Computed values

SnSb2Te4(0001) [R-3m] deposited on BiVO4(010) [C2/c] was studied in r2SCAN+rVV10 with HSE06 band edges (remark: this method missed its lab check), where its conduction offset (film less substrate) equals -0.19 eV. Within r2SCAN+rVV10, NbP(001) [I4_1md] on an AlInN2(010) [Pmc2_1] [wurtzite (10-10)] substrate (remark: this method failed a lab check: work of separation) is found to have a work of separation of 1.91 J/m².